Computed values

PET-MAD-S 1.6 (machine-learned potential) predicts that Ti incorporated on the Y sublattice (TiY) (12-fold site) in Pt5Y2Si2 [P4/mmm] (site fraction 1/8) has a ΔE_sub of 1.44 eV.
GAM gives a neutral Se vacancy (VSe) (next to 2 Sn and 1 Ti) in a sheet of SnTiS3Se (36 atoms per supercell) a total magnetization of the cell of 2 μ_B and a maximum atom-resolved spin moment of 0.512 μ_B.
PET-OMAD-S (machine-learned potential) predicts that GaZr2B [R-3m] has a V/N of 17.4 A^3/atom.
optPBE-vdW gives a (1 1 0)-oriented surface of CoIr2Ru [P4/mmm] (7.5 Å slab) (remark: doubtful) a magnetic moment of 0.34 μ_B/atom.
SevenNet-l3i5 (machine-learned potential) gives CaCs4F5 [I4/m] a polycrystalline shear modulus in the Voigt-Reuss-Hill approximation of 6.08 GPa, an isotropic Young's modulus in the Voigt–Reuss–Hill (VRH) scheme of 16.04 GPa, an elastic stiffness coefficient c11 of 22.01 GPa, an elastic stiffness coefficient c12 of 8.84 GPa, an elastic stiffness coefficient c13 of 10.71 GPa and an elastic stiffness coefficient c33 of 30.44 GPa.
r²SCAN predicts that a (0 1 0)-oriented surface of β-SrHN (9.7 Å slab) has an electron affinity of 1.45 eV.
HSE06 predicts that a (1 0 0)-oriented surface of In2ZnAg4 [C2/m] (11.9 Å slab) (remark: doubtful) has a density of states within about 0.2 eV of the Fermi energy of 0.357 states/eV per atom.
r²SCAN gives Fe incorporated on the Rh sublattice (FeRh) in AlZnPdRh [P4mm] (site fraction 1/8) a density of states within about 0.4 eV of the Fermi energy of 0.271 states/eV per atom.
r²SCAN predicts that NiIr2O6 [P42/mnm] has a magnetic moment of 0.18 μ_B/atom.
BEEF-vdW predicts that a neutral Np vacancy (VNp) in NpOS [P4/nmm] (24 atoms per supercell) has a total magnetization of the cell of 17 μ_B and a maximum atom-resolved spin moment of 2.918 μ_B.
HISS predicts that a (11-20)-oriented surface of Zn2HgCd2Se5 [R3m] (6.3 Å slab) has an IP of 6.42 eV.
r²SCAN predicts that cementite (triiron carbide) [Pnma] has a density of states within about 0.4 eV of the Fermi energy of 0.580 states/eV per atom, a spin polarization P close to the Fermi level of -39.57 % and a maximum atom-resolved spin moment of 2.532 μ_B.
MACE-MPA-0 (machine-learned potential) predicts that Sn2Ag2SiGeSe8 [C2] has a bulk modulus B of 17 GPa.
PET-OMat-S (machine-learned potential) gives S incorporated on the As sublattice (SAs) (site 1 of 3) in AlGa2In3As6 [P1] (site fraction 1/18) a ΔE_sub of -0.36 eV.
SOGGA gives a (1 1 0)-oriented surface of zinc(II) bromide [I-42d] (8.2 Å slab) an IP of 6.97 eV.
HSE06 gives Al incorporated on the Mo sublattice (AlMo) in molybdenum diarsenide [C2/m] (site fraction 1/12) a ΔE_sub of 1.68 eV.